At the DFT-r2SCAN level, trigonal BaPtUO₆ (space group P3̄1c, #163) shows an electron mass (in the ab plane) of 48 m_e.
According to r2SCAN+U, orthorhombic CaCuMg₁₄O₁₆ (space group Pmmm, #47) has a mean Bader charge (Ca) of 1.48 e, a mean Bader charge (Cu) of 1.16 e, a mean Bader charge (Mg) of 1.74 e and a mean Bader charge (O) of -1.69 e.
At the DFT-r2SCAN level, MgNiRh4In2 (space group P4/mmm) shows a magnetic moment of 0.29 μB/atom.
According to r2SCAN+rVV10, triclinic CsAg₂SnCl₈ (space group P1̄, #2) has a mean Bader charge (Cs) of 0.89 e, a mean Bader charge (Ag) of 0.73 e, a mean Bader charge (Sn) of 2.14 e and a mean Bader charge (Cl) of -0.56 e.
At the DFT-r2SCAN level, orthorhombic Sr₃Zn₄Ge₄ (space group Immm, #71) shows an interband ε2 (3 eV) of 15 and an interband ε2 (5 eV) of 6.8.
At the r2SCAN + spin-orbit coupling level, RbAg3Te2 (space group C2/m) shows a valence spin splitting of 0.00 meV, a valence spin splitting coefficient α of 0.00 eV Å, a conduction spin splitting of 0.00 meV and a conduction spin splitting coefficient α of 0.00 eV Å.
According to DFT-r2SCAN, RbY2CuS4 (space group Cmcm) has an elastic constant (C11) of 121 GPa, an elastic constant (C12) of 36.6 GPa, an elastic constant (C13) of 26.3 GPa, an elastic constant (C22) of 89.1 GPa, an elastic constant (C23) of 40.1 GPa and an elastic constant (C33) of 109 GPa.
At the DFT-r2SCAN level, La2ScMg6 (space group P6/mmm) shows an interband ε2 (0.5 eV) of 69, an interband ε2 (0.75 eV) of 57, an interband ε2 (1 eV) of 47, an interband ε2 (1.25 eV) of 39, an interband ε2 (1.5 eV) of 28 and an interband ε2 (2 eV) of 17.
According to r2SCAN+U, orthorhombic CsFePO₄·6H₂O (space group Imm2, #44) has a Curie Weiss temperature of -0.36 K.
At the DFT-r2SCAN level, Hf2RhSi2 (space group P4/mbm) shows a states at Fermi level with spin-orbit coupling of 0.45 per eV per atom and a cohesive energy with spin-orbit coupling of 6.33 eV/atom.
At the r2SCAN+rVV10 shifted to the HSE06 gap level, CsKHfSe3 (space group C2/c) shows an onset of direct absorption at 1 per μm of 2.80 eV, a calculated onset above band gap of 0.18 eV, an onset of direct absorption at 10 per μm of 3.24 eV, a direct absorption at 589 nm of 0.00 per μm and an efficiency of an ideal solar cell 0.5 μm thick by direct absorption of 6.6 %.
At the DFT-r2SCAN level, Ra2PbF6 (space group Immm) shows a field gradient Vzz (Ra) of -4.67 ×10²¹ V/m², a field gradient's asymmetry (Ra) of 0.03, a field gradient Vzz (Pb) of -2.68 ×10²¹ V/m² and a field gradient's asymmetry (Pb) of 0.21.